Crystal  Space group  System  expt.  Functional  Compression modulus [GPa]
Mg2Co3Ni3C2  P-4m2  -  -  MACE-MPA-0 (machine-learned potential)  159
In2GaSb3  C2221  -  -  MACE-MPA-0 (machine-learned potential)  43
Pb3GeS4  P4/mmm  -  -  LDA  67
In3Te4  Fd-3m  -  -  PBEsol  42
In2AlSb3  I-4m2  -  -  PBE  40
SnGeSiN4  Pm  -  -  PET-OMAD-S (machine-learned potential)  162
Sc2AlN3  I-4m2  -  -  LDA  169
fluorite ZrO2  -  -  ZrO2 (cubic, Fm-3m): bulk modulus = 239 GPa (film, nanostructure, nanocrystalline, 5-10 nm grains, stabilizer-free, derived from indentation, nanoindentation)  PBE  236
Ga4TeSe3  P-3m1  P-3m1 order with 17% unlike pairs  -  PET-OMAD-S+D3(BJ) (machine-learned potential)  38
PbSrTi2O6  Fm-3m  same cell size and shape as BaSrTi2O6  -  LDA  181
PdCoGe2  Pmn21  -  -  MACE-MPA-0 (machine-learned potential)  132
IrCuAl2  P4/mmm  -  -  PBEsol  188